Calculated properties

## Sc<sub>2</sub>Ge<sub>2</sub>S<sub>5</sub> in P-3m1
rev-vdW-DF2 results
density: 3.530 g/cm³
mean distance to the nearest neighbour: 2.597 Å
lattice constant a: 3.761 Å
lattice constant c: 15.19 Å
mean distance from the S site to its first shell of neighbours: 2.655 Å